Simulation summary

Compound & Space group & Functional & Remark & Result \\
\hline
GaZnZr$_{4}$ & I422 & r2SCAN & - & unscreened Drude plasma frequency ħω_p 3.08 eV; minimum unscreened ħω_p over polarizations 2.37 eV; energy of the lowest plasmon mode 16.65 eV; quasi-static Q$_{LSPR}$ (−ε$_{1}$/ε$_{2}$) at 633 nm 0.06; α$_{s}$ (opaque sample) 38 %; luminous transmittance of a 10 nm thick film 19 % \\
LiNa$_{2}$CsCl$_{4}$ & Cmcm & r²SCAN+rVV10 & - & Bader partial charge averaged over Cs sites 0.85 e; Bader partial charge averaged over Na sites 0.89 e; Bader partial charge averaged over Li sites 0.89 e; Bader partial charge averaged over Cl sites -0.88 e \\
YMgPd5P2 & P4/mmm & r2SCAN & metallic, and in good metals electrons carry most of the heat & ratio of bulk modulus to shear modulus 2.49; longitudinal wave speed c$_{L}$ 5.19 km/s; v$_{t}$ 2.65 km/s; average speed of sound 2.97 km/s; Debye temperature θ$_{D}$ 353 K; κ$_{L}$,min 0.93 W/(m·K) \\
AlK$_{3}$Te$_{3}$ & P2$_{1}$/c & r²SCAN+rVV10 & - & formation energy from the elements -1.1 eV per atom \\